compound & system & method & mean bond length from Fe to Br [Å] & mean bond length from Fe to water [Å] & number of hydrogen bonds donated to the outer waters & number of hydrogen bonds accepted from the outer waters \\
\hline
aqueous-phase [FeBr(H$_{2}$O)$_{5}$]+ & octahedral geometry, quintet state & B3LYP-D4/C-PCM with 12 explicit outer waters & 2.744 & 2.168 & 9 & 7 \\